First-principles data

rhombohedral BiFeO3 (space group R3c)
functional: HSE06
calculated band gap: 3.41 eV

CuGePS (space group Pca21, #29)
functional: r²SCAN
density: 4.41 g/cm3
energy relative to competing phases: 8 meV per atom
cohesive energy of the solid: 3.81 eV atom⁻¹

magnesium hexafluorostannate (space group R-3, #148)
functional: HSE06
calculated min. direct gap: 7.80 eV

YGa6 (space group P4/nbm, #125)
functional: r²SCAN
density: 6.38 g/cm3
energy relative to competing phases: -8 meV per atom
cohesive energy of the solid: 3.37 eV atom⁻¹
density of states at the Fermi level: 0.14 per eV per atom

Heusler Pd2HfAl (331) surface (space group Fm-3m, #225)
functional: r²SCAN
surface energy σ: 1.73 J/m2

Sr3Pt4In4 (121) surface (space group Immm, #71)
functional: r²SCAN
E_vac − E_F: 3.53 eV

cubic titanium monoxide
functional: r²SCAN
E_f: -2.51 eV atom⁻¹
experimental value: formation enthalpy = -519.7 kJ/mol, or -2.693 eV/atom (cubic, 298 K)

BaMgSi (001) surface (space group P4/nmm, #129)
functional: r²SCAN
surface energy σ: 0.29 J/m2

Ge7MoTe16 (space group I-4, #82)
functional: r2SCAN+rVV10
compression modulus: 19 GPa

SrBiFeTiO6 (space group P21)
functional: r2SCAN+U
magnetization M: 0.00 μB per atom

Pt7Sn8ReS8 (space group P1, #1)
functional: r²SCAN
compression modulus: 121 GPa

nickel(II) carbonate (space group R-3c, #167)
functional: r²SCAN
E_f: -1.41 eV atom⁻¹
experimental value: formation enthalpy = -664 kJ/mol (298 K)